First-principles data

Task: estimate the r²SCAN result for interstitial hydrogen near the interface between GeO<sub>2</sub> and Ge(001) (0.3 Å into the amorphous GeO2 from interface 2, bonded to 1 O at charge +1, bonded to 1 O at charge -1) (remark: one site in one model; one charge is only metastable; the H stays a proton, with its electrons on the stack's own atoms; the same calculation in HSE06 missed its lab check).
Answer: ε(+1/0) − E<sub>VBM</sub>, Ge 0.61 eV